{"compound": "OH-terminated α-quartz SiO₂(0001) (9.7 geminal silanols/nm²)", "system": "etch step (*O)2Si(OH)2 + HF(g) + MeOH(g) → (*O)2SiF(OH) + CH3OH(g) + H2O(g) (HF replacing OH, with MeOH as the proton's relay), 1.44 nm² surface cell", "method": "ωB97M-V//r²SCAN+rVV10", "remark": "r2SCAN+rVV10 missed its lab check on barriers", "activation energy from the adsorbed state [eV]": 0.62, "transition-state energy relative to the separated reactants [eV]": -0.36, "backward barrier from the adsorbed product state [eV]": 0.55, "maximum energy climb along the path through desorption, from any state to a later one [eV]": 0.98}
{"compound": "fluorinated monoclinic HfO2(-111), with 18.3 F per nm²", "system": "ligand transfer F* + TiCl4 → Cl* + TiFCl3, which hands Cl to a top Hf atom (originally bonded to 5 F and 3 O; already with 2 Cl in place of as many F; already 2.8 Å from its original site), 1.31 nm² cell", "method": "rev-vdW-DF2//r²SCAN+rVV10", "remark": "r2SCAN+rVV10 missed its lab check on barriers; a higher saddle may lie on the way; a ligand has nearly transferred in the adsorbed state; a lower path may exist; a more strongly bound state lies off this path; includes a rearrangement after desorption; the barrier may be largely the molecule's release from another site; the starting surface has a lower form; the surface is metastable, as it has a lower form", "maximum energy climb along the path through desorption, from any state to a later one [eV]": 1.40}
{"compound": "bare TiN(100)", "system": "etch step *Ti + *NH2 + HF(g) → *Ti-F + NH3(g) (HF turning NH2 into NH3; once the site has reacted with 2 HF), 1.16 nm² cell", "method": "r²SCAN+rVV10", "remark": "not checked against measurements; other bonds change too", "minimum ΔE_rxn over the sites sampled (separated reactants → separated products) [eV]": -0.73}
{"compound": "Cu on Ga's site near the interface of amorphous Al2O3 on amorphous InGa3Zn2O8", "system": "0.4 Å into the amorphous InGa3Zn2O8 from interface 1, at a site bonded to 4 O, Fermi level at the VBM of amorphous InGa3Zn2O8, against fcc Cu and α-Ga", "method": "HSE06 hybrid DFT", "remark": "one site in one model; a hybrid's energy for a metal is a doubtful reference; not checked against measurements", "formation energy of the defect with charge q = 0 [eV]": 4.63, "formation energy of the defect with charge q = -1 [eV]": 5.91}
{"compound": "bare Ru(0001)", "system": "gain peak (mostly the C-H stretch of CH bonded to two C and Ru; the higher in wavenumber of 2 such) in the infrared difference spectrum (after less before, reacting groups only, field normal to the surface, 20 cm-1 line width) of the step RuCp2 → Ru(C5H5)* + C5H5*, 1.0 nm² cell", "method": "r²SCAN+rVV10", "remark": "not checked against measurements; the product may have lower forms", "integrated absorption intensity A gained per cell, as for one IR line of equal height [km/mol]": 2.0}
{"compound": "Si2N2O", "space_group": "Cmc21", "system": "Al on Si's site next to O on N's site, in its lowest form at each charge", "method": "HSEsol", "remark": "the supercell may bias an open shell's anisotropy; not checked against measurements", "strain derivative of the defect formation energy, dE_f/dε, for biaxial tension in the (001) plane, q = +1, E_F at the VBM [meV/%]": -7, "strain coefficient of the formation energy for uniaxial stress along [100], tension positive, charge state q = +1, E_F = VBM [meV/%]": -20}
{"compound": "In-Ga-Zn oxide (amorphous, 1:1:2 metal atomic ratio)", "system": "O atom (bonded to 1 In and 2 Zn; 3.21 Å from the defect) at interstitial H (charge +1; as a hydroxyl; nearest metals Ga at 2.5 Å, Zn at 2.6 Å, Ga at 2.7 Å, In at 2.7 Å and In at 2.8 Å)", "method": "r2SCAN meta-GGA", "remark": "not checked against measurements; a learned potential made the glass; includes a lasting rearrangement of the glass; without the cell's charged background, about 0.2 eV higher per unit of positive charge; with the core hole its sign may differ", "O 1s BE shift (initial state only) vs. mean O BE of the defect-free film [eV]": -0.23, "initial-state ΔBE(O 1s) vs. the same atom without the defect [eV]": 0.33}
{"compound": "unpassivated clean InP(110) surface", "system": "reaction CBr4(g) → CBr3* + Br* (dissociative adsorption; CBr3 goes to the P atom and Br to the In atom) at two top atoms that face each other across a trough (bare In and bare P), 1.47 nm² surface cell", "method": "r²SCAN+rVV10", "remark": "this method missed its lab check on barriers", "activation energy from the adsorbed state [eV]": 0.52, "transition-state energy relative to the separated reactants [eV]": -0.23, "energetic span of the reaction path (largest rise from any state to a later one) [eV]": 0.52}
{"compound": "the reaction WF6(g) + 3 CH3CH(CH3)OH(g) → W(s) + 3 CH3C(CH3)O(g) + 6 HF(g)", "method": "r²SCAN+rVV10//rev-vdW-DF2", "remark": "this method missed its lab check, putting depositions too far uphill", "reaction energy (electronic) [eV]": 5.50, "thermodynamic driving force as ΔG of reaction at 200 °C, each gas at 1 bar [eV]": 1.46, "thermodynamic driving force as ΔG of reaction at 300 °C, each gas at 1 bar [eV]": 0.70, "thermodynamic driving force as ΔG of reaction at 400 °C, each gas at 1 bar [eV]": -0.06}
{"compound": "substitutional Pt on the Mo site in amorphous MoN", "system": "averaged over the different sites", "method": "r2SCAN meta-GGA", "remark": "not checked against measurements; a learned potential made the glass", "substitutional energy with respect to bulk platinum and bulk molybdenum [eV]": 2.43}
{"compound": "bare Cu2O(111)", "system": "C atom (bonded to 3 H and C) of intact adsorbed EtSH, coverage 0.81 per nm²", "method": "r²SCAN ΔSCF on r²SCAN+rVV10 geometries", "remark": "not checked against measurements; another termination may be more stable; the surface is metastable, as it has a lower form", "C 1s core-electron binding energy shift (ΔCEBE) from C bonded to 3 H and C in an isolated EtSH molecule [eV]": -0.45, "initial-state part of the C 1s shift (relative to C bonded to 3 H and C in gaseous EtSH) [eV]": 1.17, "final-state (screening) part of the C 1s shift (relative to C bonded to 3 H and C in gaseous EtSH) [eV]": -1.62}
{"compound": "cubic indium oxide", "system": "O–Hf complex (Oᵢ–Hf_In), ground-state configuration in each charge state", "method": "DD-r²SCAN", "remark": "the pair may not be bound; not checked against measurements", "relaxation volume ΔV_rel of the +2 charge state, Fermi energy at the valence band edge [Å³]": 9.5, "trace of the relaxation volume tensor for q = +2, E_F at the CBM [Å³]": 20.9}
{"compound": "wurtzite GaN", "space_group": "P63mc", "system": "Cd on Ga's site next to Zn on Ga's site, charge 0, spin 1, about C1 symmetry, nucleus: Cd with 4 N at 2.12 to 2.23 Å, part of the defect, 2.17 Å from the atom with the most spin", "method": "r²SCAN on HSE06 geometries", "remark": "the isotropic part lacks core polarization", "isotropic part of the hyperfine interaction with cadmium-111 [MHz]": 235, "anisotropic ¹¹¹Cd hyperfine coupling constant b (A∥ = a + 2b) [MHz]": 14.6}
{"compound": "reaction SiH4* + Cl* → SiH3* + HCl* on Ni-terminated δ-Ni2Si(100) (axes b < a < c) precovered with 5.7 Cl per nm²", "system": "surface cell area 1.05 nm²", "method": "optB88-vdW//rev-vdW-DF2", "remark": "the same calculation in rev-vdW-DF2 missed its lab check on clean surfaces' barriers; an adsorbed state may be short-lived; the barrier may be too high, as the path starts above the reactants' lowest state", "E_TS − E(separately adsorbed products) [eV]": 1.26}
{"compound": "In-Ga-Zn oxide (amorphous, 1:3:2 metal atomic ratio)", "system": "In atom (neighbours O at 2.03, 2.07, 2.19, 2.22 and 2.27 Å; nearest metal Ga at 3.05 Å; 2.29 Å from the defect) at an O vacancy (charge +2; the missing O was bonded to 2 In, 1 Ga and 1 Zn; nearest metals Zn at 2.2 Å, In at 2.3 Å, In at 2.3 Å, Ga at 2.9 Å and Ga at 3.2 Å)", "method": "r2SCAN meta-GGA", "remark": "such values missed their lab check, which had only other elements; a learned potential made the glass", "¹¹⁵In nuclear quadrupole coupling constant (C_Q) [MHz]": -119, "quadrupole asymmetry parameter η": 0.46}
{"compound": "aqueous conversion of [Au(C2H6NO)(H2O)2]²⁺ (square planar, singlet, ligand bound by 1 alcohol O and 1 amine N) to [Au(C2H7NO)(OH)(H2O)]²⁺ (square planar, singlet, ligand bound by 1 alcohol OH and 1 amine N, protonated at coordinated alcohol O)", "system": "balanced by liquid water; ligand, in any protonation state: ethanolamine", "method": "PBE0-D3(BJ)/SMD//B3LYP-D4 with no outer waters", "remark": "not checked against measurements", "standard Gibbs energy change (ΔG°, 25 °C) [kJ/mol]": 6.0}